First-principles data

crystal & space group & case & observed & method & result \\
\hline
LuBO3 & P21/m & - & - & r2SCANh & magnetization M 0.00 Bohr magnetons per atom \\
Ce-Al compound CeAl & #221 & - & - & r2SCAN & volume per atom 25.8 Å3/atom \\
Li3BiO4 & C2/m & - & - & r2SCAN & formation enthalpy -1.65 eV per atom \\
TlCdCl₃ (thallium cadmium chloride) & #62 & - & TlCdCl3 (phase not stated): density 5.31 g/cm³ & PBE & crystallographic density Dx 4.96 g/cm3; decomposition energy (negative if stable) -14 meV per atom; cohesive energy 2.53 eV per atom \\
double perovskite Pb₂MgTeO₆ & #225 & - & - & DD-r2SCANH with spin-orbit coupling & theoretical bandgap energy 4.48 eV \\
Li2CrF4 & C2/m & - & - & r2SCAN & crystallographic density Dx 3.06 g/cm3; cohesive energy 4.40 eV per atom \\
MgNiO₂ (magnesium nickel oxide) & #123 & - & - & r2SCAN & maximum local moment m_max 1.56 μB; magnetic polarization J 0.00 T; lowest energy among non-FM spin configurations, referenced to FM -197 meV per magnetic atom \\
Pb₂HgF₆ (lead mercury fluoride) & #190 & compare: mixture & - & PBEsol & PBEsol equilibrium volume 14.43 Å3/atom; PBEsol formation enthalpy ΔHf at 0 K -2.005 eV per atom \\
LiAuF₄ (lithium gold fluoride) & #15 & - & - & HSE06 & formation enthalpy -1.80 eV per atom \\
NpIr₂Si₂ (neptunium iridium silicide) & #129 & - & - & r2SCAN & formation enthalpy -1.03 eV per atom \\
spinel CdIn₂Se₄ & #227 & - & - & r2SCAN & formation enthalpy -0.72 eV per atom \\
Ca₂BN₂Cl & #12 & - & - & r2SCAN & formation enthalpy -1.67 eV per atom \\
Hf2Ta2O9 & P-1 & - & - & HSE06 & magnetization M 0.00 Bohr magnetons per atom \\
Tl₂HgSnS₄ (thallium mercury tin sulfide) & #121 & - & - & HSEsol & volume per atom 25.1 Å3/atom \\
L10 TaIr & - & - & - & r2SCAN & bulk elastic modulus 297 GPa \\
Hf-Ni-Ir-Al compound Hf₃Ni₂IrAl₃ & #189 & - & - & r2SCAN & volume per atom 16.0 Å3/atom \\
CaNiSi & Imm2 & - & - & r2SCAN & volume per atom 17.2 Å3/atom \\
Li₄PdCdGe₂ (lithium palladium cadmium germanide) & #115 & - & - & r2SCAN & magnetization M 0.00 Bohr magnetons per atom \\
LiGaTc₂O₆ (lithium gallium technetium oxide) & #146 & - & - & r2SCAN+rVV10 & formation enthalpy -1.87 eV per atom \\
TlSe-type InGaSe₂ & - & - & - & r2SCAN+rVV10 & bulk elastic modulus 38 GPa \\
BaCa₂MgSi₂O₈ & #147 & - & - & r2SCAN & G 66 GPa; Young's modulus (Y) 166 GPa \\
Co₄Be₃P (cobalt beryllium phosphide) & #139 & - & - & r2SCAN & crystallographic density Dx 6.98 g/cm3; decomposition energy (negative if stable) -24 meV per atom; cohesive energy 4.60 eV per atom; total density of states (TDOS) at EF 0.19 per eV per atom \\
Cs₂CuF₄ (cesium copper fluoride) & #64 & - & - & r2SCAN & crystallographic density Dx 4.93 g/cm3; decomposition energy (negative if stable) -39 meV per atom; cohesive energy 3.80 eV per atom \\
SrSb (strontium antimonide) & #187 & - & - & derived from the RPA on formation and cohesion (on PBEsol's orbitals) & compound formation energy per strontium atom in the random phase approximation -2.14 eV \\